First-principles data

We ran RPBE-D3//r2SCAN+rVV10 on XeF2 adsorbed on dried amorphous SiO2, with strained, exposed Si and 1.4 free OH per nm² (coverage 0.69 per nm², intact) (remark: the same calculation in r2SCAN+rVV10 missed its lab check; one small patch, and a learned potential made the glass; the surface is metastable, as it has a lower form; at best metastable, as a reacted form is lower in r2SCAN+rVV10) and found that its adsorption energy E_ads (negative = exothermic) is -0.62 eV.